Compound; Space group; Functional; Superconducting temperature by isotropic Eliashberg theory [K]
Zr₅N₄; Cmmm; isotropic Eliashberg theory in r2SCAN; 14.1